Computed values

According to PET-MAD-S 1.6 (machine-learned potential), ordered Cs<sub>0.5</sub>K<sub>0.5</sub>InPb (space group P4mm) has a polycrystalline shear modulus in the Voigt-Reuss-Hill approximation of 7.56 GPa, an isotropic Young's modulus in the Voigt–Reuss–Hill (VRH) scheme of 19.72 GPa, an elastic stiffness constant C<sub>11</sub> of 37.84 GPa, an elastic stiffness constant C<sub>12</sub> of 11.64 GPa, an elastic stiffness constant C<sub>13</sub> of 9.68 GPa and an elastic stiffness constant C<sub>33</sub> of 20.38 GPa.